First-principles data

ωB97X-D3(BJ) gives the gas-phase ligand exchange SiCl(CH3)3 + AlCl3 → SiCl2(CH3)2 + Al(CH3)Cl2 a Si-C distance (reacting bond in the first reactant) of 1.86 Å, a Si-C Mayer bond order (reacting bond in the first reactant) of 1.15, a Hirshfeld charge on the Si in the first reactant of 0.39 e, a Al-Cl distance (reacting bond in the second reactant) of 2.07 Å, a Al-Cl Mayer bond order (reacting bond in the second reactant) of 1.27 and a Hirshfeld charge on the Al in the second reactant of 0.54 e.
ωB97X-D3(BJ) predicts that the post-reaction complex for the gas-phase ligand metathesis Al(C2H5)3 + Si2H6 → AlH(C2H5)2 + CH3CH2SiH2SiH3 (multiplicity = 1) has a Si-C distance (bond that the reaction forms) of 1.87 Å and a Si-C Mayer bond order (bond that the reaction forms) of 1.10.
ωB97X-D3(BJ) gives the pre-reactive complex for gas-phase ligand exchange between Zn(CH3)2 and SiH3N(CH3)2 to give Zn(N(CH3)2)(CH3) and SiH3CH3 (multiplicity = 1) a Si-C distance (bond that the reaction forms) of 3.41 Å and a Si-C Mayer bond order (bond that the reaction forms) of 0.03.
ωB97X-D3(BJ) predicts that the homogeneous gas-phase reaction in which Si(CH3)3(N(CH3)2) exchanges a ligand with Zn(C2H5)2 to yield Si(CH2CH3)(CH3)2(N(CH3)2) and Zn(C2H5)(CH3) has a Si-C distance (reacting bond in the first reactant) of 1.87 Å, a Si-C Mayer bond order (reacting bond in the first reactant) of 1.13, a Hirshfeld charge on the Si in the first reactant of 0.41 e, a Zn-C distance (reacting bond in the second reactant) of 1.96 Å, a Zn-C Mayer bond order (reacting bond in the second reactant) of 0.97 and a Hirshfeld charge on the Zn in the second reactant of 0.48 e.
B3LYP-D4/C-PCM predicts that the third transition state in the aqueous cleavage of the Si-C bond of Si(CH2SiH3)2F-CH2SiH3 (a cluster model of SiC or SiCO) by water (3 further explicit waters, in pure water, associative path; at this point: Si-C breaks and 2 H transfers) has a Si-C distance (bond to the leaving group) of 2.703 Å and a magnitude of the imaginary frequency of 358 cm-1.
B3LYP-D4/C-PCM predicts that the first intermediate in the aqueous cleavage of the Si-C bond of SiF3-CH(SiH3)2 (a cluster model of SiC or SiCO) by HF2⁻ (3 further explicit waters, etchant at 1 mol/L, associative path; at this point: adduct) has a Si-C distance (bond to the leaving group) of 1.869 Å.
ωB97X-D3(BJ) predicts that the transition state of the gas-phase reaction HfCpCl3 + Si(CH3)(OSiH3)3 → Hf(CH3)Cl3 + Si(OSiH3)3(cyclo[CHCHCHCHCH]) (singlet path; second reactant: a molecular model of a methyl; surface modeled: a low-k organosilicate) (remark: another of the model's groups binds in the highest saddle, which may lie too low) has a Si-C distance (forming bond) of 2.47 Å and a Si-C Mayer bond order (forming bond) of 0.34.
ωB97X-V gives the transition state of the gas-phase reaction MoO2Br2 + Si(CH3)(OSiH3)3 → MoO(OSi(OSiH3)3)(CH3)Br2 (singlet path; second reactant: a molecular model of a methyl; surface modeled: a low-k organosilicate) (remark: another of the model's groups binds in the highest saddle, which may lie too low) a Si-C distance (breaking bond) of 2.16 Å, a Si-C Mayer bond order (breaking bond) of 0.52, a Mo-C distance (forming bond) of 2.34 Å, a Mo-C Mayer bond order (forming bond) of 0.71, a Si-O distance (forming bond) of 1.83 Å and a Si-O Mayer bond order (forming bond) of 0.73.